DFT results

We ran rev-vdW-DF2 on adsorbed CH$_{2}$C(C)C(C)CH$_{2}$ on Al/Ru-terminated RuAl(110) and found that its shortest bond from adsorbate C to surface Ru is 1.90 Å, its shortest bond from adsorbate C to surface Al is 2.19 Å and its longest C-C bond length within the adsorbate is 1.52 Å.
We ran rev-vdW-DF2 on CH$_{2}$OH adsorbed at Ru(10$\bar{1}$5) with 2.4 nm⁻² of pre-adsorbed Me-amd (1.69 nm² cell, Me-amd: N,N'-dimethylacetamidinate) and found that its shortest bond from adsorbate C to surface Ru is 2.14 Å, its shortest bond from adsorbate O to surface Ru is 2.25 Å, its C-H bond length within the adsorbate is 1.10 Å, its C-O bond length within the adsorbate is 1.47 Å and its O-H bond length within the adsorbate is 0.99 Å.